DFT results

1. alpha-quartz silica, silicon-site magnesium, charge -1, spin 1/2, about C1 symmetry, nucleus: O with 2 Si at 1.61 to 1.62 Å, 2.58 Å from the atom with the most spin: r2SCAN on HSE06 geometries (remark: HSE06, which gave the structure, may spread the hole too far; in a test radical the isotropic part was over 25% off the all-electron value) isotropic ¹⁷O hyperfine coupling a -4.43 MHz, axial ¹⁷O hyperfine coupling b (A∥ = a + 2b) -9.97 MHz